{"compound": "ZrTiTe4 (zirconium titanium telluride)", "space_group": "P2/m, No. 10", "system": "-3% [001] uniaxial strain", "method": "HSE06+D3(BJ)", "remark": "doubtful", "DOS near E_F (about ±0.2 eV) [states/eV per atom]": 0.242}
{"compound": "W3VCN", "space_group": "Imm2, No. 44", "method": "MS-PBEl", "enthalpy of formation [eV atom⁻¹]": -0.14}
{"compound": "Zr3Ir2CuAl3", "space_group": "P-62m", "method": "r2SCAN", "DOS near E_F (about ±0.2 eV) [states/eV per atom]": 0.329}
{"compound": "MgAg2SiS4", "space_group": "I-42m, No. 121", "method": "PBEsol", "V/N [A^3/atom]": 21.1}
{"compound": "Ba2TiMnO6", "space_group": "Fm-3m", "method": "HISS", "remark": "not the ground state", "V/N [A^3/atom]": 12.0}
{"compound": "intermetallic Co2PdSn4", "space_group": "R-3m, No. 166", "system": "biaxially strained by +2.25% in the (0001) plane, cell otherwise fixed", "method": "r2SCAN+SOC", "DOS near E_F (about ±0.2 eV) [states/eV per atom]": 0.637, "strain energy E_s [meV per atom]": 14.71, "mean in-plane normal stress in the tension-positive convention [GPa]": 5.279}
{"compound": "HfAlSe", "space_group": "P4/nmm", "method": "optB86b-vdW", "enthalpy of formation [eV atom⁻¹]": -0.80}
{"compound": "AuMnO2", "space_group": "C2/m", "method": "r2SCAN", "remark": "not the ground state", "largest single-site spin moment (m_max) [μB]": 3.514, "DOS near E_F (about ±0.2 eV) [states/eV per atom]": 0.050, "spin polarisation in the vicinity of the Fermi level [%]": 99.65}
{"compound": "sodium cadmium phosphate (NaCdPO4)", "space_group": "I-4, No. 82", "method": "vdW-DF3-opt2", "calculated E_gap [eV]": 3.00}
{"compound": "intermetallic Sc6Pt4AlGa", "space_group": "C2/m, No. 12", "method": "HSE06", "calculated E_gap [eV]": 0.00}
{"compound": "La6P2Se3S", "space_group": "C2, No. 5", "method": "vdW-DF-C09", "remark": "doubtful: it includes the strain energy of another functional's geometry", "mixing enthalpy with respect to Immm La3PSe2 and Immm La3PS2 [meV per atom]": 3.274}
{"compound": "intermetallic TiZrZn2", "space_group": "Fm-3m, No. 225", "system": "same cell size and shape as HfZrZn2", "method": "PBEsol", "remark": "doubtful", "room-temperature resistivity [uOhm cm]": 37.4}